First-principles data

We ran r²SCAN on MgGeP₂ (space group I-42d) and found that its static permittivity that screens a point charge is 10.6. We ran r²SCAN on ZnMg₇Na₆K₂H₂₄ (space group R-3) and found that its static permittivity that screens a point charge is 16.6. When ZrMg₃Ca₆Li₂S₁₂ (space group C2/m) is calculated with r²SCAN, the static permittivity that screens a point charge is 15.3. We ran r²SCAN+rVV10 on InLi₃Sb₂ (space group I-42d) and found that its static permittivity that screens a point charge is 16.3.